Computed values

Formula, Case, Functional, Remark, Result
amorphous SiO2 surface with 4.1 fluorine atoms per square nanometer, "etch step (*O)3SiF + CHF3(g) → (*O)2SiF2 + *OCHF2 (CHF3 breaking the Si-O back bond), attack on the 1.64 Å bond of the Si with pre-reaction bonds to F (1.56 Å) and O (1.61, 1.62, 1.64 Å), in a cell of 1.45 nm²", transition-state theory on RPBE//r2SCAN+rVV10, "r2SCAN+rVV10 missed its lab check on barriers; a lower path may exist; one patch of a glass that a learned potential made; one site of one small amorphous model; the surface is metastable, as it has a lower form", log10(r/s⁻¹) for barrier crossing per vacant site from the gas at 1 Torr and 25 °C -53.3; log10(r/s⁻¹) for barrier crossing per vacant site from the gas at 1 Torr and 250 °C -29.6; log10(r/s⁻¹) for barrier crossing per vacant site from the gas at 1 Torr and 600 °C -16.7
H/Ge(100)-(2×1) with H-Ge-Ge-H dimers, "etch step (*Ge)2(*GeH)Ge(OCH3) + H2O(g) → (*Ge)2Ge(OCH3)(OH) + *GeH2 (H2O breaking the Ge-Ge dimer bond), 1.28 nm² supercell", transition-state theory on HSE06-D3(BJ)//r2SCAN+rVV10, r2SCAN+rVV10 missed its lab check on barriers, log10(r/s⁻¹) for barrier crossing per vacant site from the gas at 1 Torr and 25 °C -13.9; log10(r/s⁻¹) for barrier crossing per vacant site from the gas at 1 Torr and 250 °C -6.7; log10(r/s⁻¹) for barrier crossing per vacant site from the gas at 1 Torr and 600 °C -2.7; log10 of the rate constant in s⁻¹ for reaction from the adsorbed state at 25 °C -9.9; log10 of the rate constant in s⁻¹ for reaction from the adsorbed state at 250 °C -0.5; log10 of the rate constant in s⁻¹ for reaction from the adsorbed state at 600 °C 4.5